formula & system & method & remark & Mg-P distance to the leaving ligand in the reactant [Å] & total Wiberg-Mayer bond order to the leaving ligand & Bader charge on the leaving ligand in the reactant [e] & electronic dissociation energy to unrelaxed fragments [kJ/mol] \\
\hline
gas-phase reaction Mg(acac)2(PH3) → Mg(acac)2 + PH3 & acac: acetylacetonato & PBE0-D3(BJ) & a ligand is only loosely held & 3.264 & 0.05 & 0.02 & 20 \\